Simulation summary

Compound	Symmetry	Case	Functional	Remark	Result	experiment
Nb	-	(111) film, about 8 Å thick, with Ta for the outermost Nb	DFT-PBE	-	calculated band gap E_g 0.0 eV	-
Nb2WMoS8	Cm	-	vdW-DF2	doubtful: it includes the strain energy of another functional's geometry	formation energy -1.0 eV atom⁻¹	-
ZrTa2C3	C2/m	-	DFT-PBE	-	average DOS within approximately ±0.4 eV of the Fermi level 0.289 states/eV per atom	-
trigonal Cd2SeTe	P3m1	neutral antisite Te on the Se sublattice (Te_Se), supercell size: 36 atoms	HSE06@PBE	-	calculated largest E_g near the Fermi energy 0.984 eV; calculated energy separation between the highest filled and lowest empty states 0.984 eV	-
CuCl (copper chloride)	-	film, in (110) orientation,, ca. 9 Å thick, outermost chlorine exchanged for iodine	MS2	-	calculated band gap E_g 1.0 eV	-
Al2PAs	Cm	-	DFT (r2SCAN)	-	mean interatomic distance between aluminum and its 4 nearest neighbouring atoms 2.414 angstrom	-
cubic Si7C	P-43m	-	MS2	doubtful: so small a gap may close between the k-points	calculated band gap E_g 0.0 eV	-
Cd2SeS	Pmn21	(100) surface, 8.6 Å film	RPBE	doubtful: it includes the strain energy of another functional's geometry	surface energy 0.2 J/m^2	-
trigonal Co3Ag3Cu3In2Pd	P3m1	-	MS2	doubtful: it includes the strain energy of another functional's geometry	formation energy 0.1 eV atom⁻¹	-
ZrN	P63/mmc	-	DFT-PBE	doubtful: it includes the strain energy of another functional's geometry	formation energy -1.7 eV atom⁻¹	ZrN (Fm-3m): formation enthalpy -87 kcal/mol, or -1.89 eV/atom (298 K)
monoclinic Ga8Se7S	Cm	2D form, 2L	PBE+D3(BJ)	-	mean distance to the closest neighbouring atom 2.446 angstrom; vertical height h between the lowest and highest atoms 12.80 angstrom; mean interlayer d-spacing 7.940 angstrom	-
rhombohedral CuZnAsBr	R3m	2D form, 2L	PBE+D3(BJ)	doubtful	WF 5.0 eV	-
tetragonal B3P2Sb	I-4m2	-	DFT-PBEsol	doubtful	electron effective mass 0.33 m_0	-
NbMoS4	Cm	sheet, 1 layer	DFT (r2SCAN)	-	average DOS within approximately ±0.2 eV of the Fermi level 0.448 states/eV per atom	-
Pb5CdTe6	P-1	neutral Pb vacancy (site 1 of 3), 24-atom cell, from the pure elements	PET-OMAD-S (machine-learned potential)	-	E_form 1.6 eV	-
hexagonal TaN (tantalum nitride)	P-62m	(10-10) facet, slab thickness = 6.0 Å	PW91	-	average DOS within approximately ±0.2 eV of the Fermi level 0.524 states/eV per atom	-
GeSb2Se2Te2	-	neutral Ge vacancy in a sheet, 28-atom cell	optB88-vdW	doubtful	electron affinity χ 5.4 eV	-
ZrSnSe4	P-3m1	Ga substituting for Sn, 1 in 4	PBE+D3(BJ)	-	ΔE_sub 0.5 eV	-
monoclinic Mo2S3Se	Pm	2D form, 1-layer-thick film	PBE+D3(BJ)	-	cleaving energy 0.5 J/m^2	-
HfZrN2	P-6m2	-	DFT (LDA)	without LO-TO splitting	highest phonon wavenumber at q = 0 (without LO–TO splitting) 673 cm-1	-
rhombohedral InSbSTe2	R3m	2D form, 3L	r²SCAN+D3(BJ)	doubtful	electron affinity χ 4.9 eV	-
β-Si3N4	P63/m	(0001) surface, 7.3 Å film	DFT-PBE	-	mean distance to the closest neighbouring atom 1.686 angstrom; vertical distance between the film's topmost and bottommost nuclei 6.414 angstrom; smallest interatomic separation 1.612 angstrom	-
cubic perovskite KMnF3	Pm-3m	Al replacing Mn (Al_Mn), substituted fraction x = 1/8	DFT-PBEsol	doubtful: the moment doesn't fit the electron count, so bands are partly filled on this k-mesh	calculated largest E_g near the Fermi energy 1.670 eV; calculated energy separation between the highest filled and lowest empty states 0.000 eV	-
orthorhombic MgZn2Te3 (magnesium zinc telluride)	Imm2	Bi replacing Zn (Bi_Zn), substituted fraction x = 1/10	DFT-PBEsol	-	net spin magnetic moment per cell 1 Bohr magnetons; largest atomic spin magnetic moment 0.262 Bohr magnetons	-
monoclinic InGaAl2Sb4 (indium gallium aluminum antimonide)	Cm	-	rSCAN	doubtful: it includes the strain energy of another functional's geometry	formation energy -0.2 eV atom⁻¹	-
trigonal Al3P2As (11-20) surface	P3m1	slab thickness = 5.9 Å	DFT-PBE	-	electron affinity χ 5.1 eV	-
monoclinic intermetallic Ni3Al4	C2/m	-	EAM (force field)	-	G_H 41.99 GPa; Young's modulus E in the Hill approximation 114.1 GPa	-
cubic intermetallic RhAl3	Pm-3m	neutral antisite Al on the Rh sublattice (Al_Rh), 32-atom host supercell, Rh-rich regime	DFT-PBEsol	-	E_form 2.9 eV	-
orthorhombic WMoGeSi3	Amm2	neutral antisite Mo on the Ge sublattice (Mo_Ge), 36-atom simulation cell, with respect to the elemental phases	PET-OMat-S (machine-learned potential)	-	E_form 1.7 eV	-
rhombohedral Cd2NF (11-20) surface	R-3m	slab thickness = 3.5 Å	DFT-PBEsol	-	surface energy 0.9 J/m^2	-
tetragonal CeRuPO	P4/nmm	N replacing O (N_O), 25% N-doped	hybrid DFT (HSE06)	-	largest atomic spin magnetic moment 0.713 Bohr magnetons	-
In2AlN3	Cmc21	-	DFT-PBEsol	-	calculated largest E_g near the Fermi energy 0.668 eV; calculated energy separation between the highest filled and lowest empty states 0.668 eV	-